DFT results

Task: estimate the PBEsol result for Cs2BaCd2Se4 (space group C2/m).
Answer: lowest optical-branch frequency at the BZ center (negative for an imaginary mode) 34.93 1/cm